DFT results

Crystal, Case, Method, Remark, "ICOHP(N-Al), mean for added N bonded to 3 Al [eV]", "Mean BO(N–Al) by ICOBI, added N bonded to 3 Al"
"N-adsorbed NiAl(110) (θ = 4.3 N/nm², initially adsorbate-free surface)", simulation cell with a 0.92 nm² cross-section parallel to the surface, r2SCAN+rVV10, "a rebuilt layer, which a real surface needn't reach; from a provisional projection", -6.25, 0.77